Calculated properties

* Cs2AuInCl6 (Pmn21): HSE06@PBE calculated lowest direct band-gap energy E_dir 2.025 eV
* sulfur (P3221): GW (G0W0 from PBE) calculated lowest direct band-gap energy E_dir 3.232 eV
* rutile titanium dioxide (P42/mnm), -3% biaxial strain in the (001) plane, other dimensions held: r2SCAN calculated lowest direct band-gap energy E_dir 2.343 eV [experiment: unstrained TiO2 (rutile, P42/mnm): smallest direct gap 3.2 eV]
* Ga2SeS, sheet: LDA calculated lowest direct band-gap energy E_dir 2.395 eV